| Compound | Symmetry | System | Functional | Remark | Surface formation energy [J/m2] |
|---|---|---|---|---|---|
| CdBeO2 | I-42d | (102) surface | r2SCAN | - | 1.11 |
| orthorhombic Co2Sm3Ge3(001) surface | Cmcm | - | r2SCAN | - | 1.09 |
| In2GeS | I-42d | (102) surface | r2SCAN | - | 0.56 |
| cubic Ni3Nb3C(111) surface | Fd-3m | - | r2SCAN | - | 2.26 |
| V3Si2O8 | Cmce | (011) surface | r2SCAN | - | 1.74 |
| GeI3 | Pnma | (010) surface | r2SCAN+rVV10 | - | 0.11 |
| trigonal MnZn4S5(10-11) surface | P3m1 | - | r2SCAN | may be polar | 0.63 |
| RbCu2S3 | C2/m | (111) surface | r2SCAN | - | 0.14 |
| monoclinic SnTi2O6(001) surface | C2/m | - | r2SCAN | - | 0.95 |
| rhombohedral Sr2TlSbO6(01-12) surface | R-3 | - | r2SCAN | - | 1.14 |
| monoclinic Ga3Fe2Mn(010) surface | C2/m | - | r2SCAN | - | 1.48 |
| K2TeCl6 | P21/c | (11-1) surface | r2SCAN+rVV10 | - | 0.24 |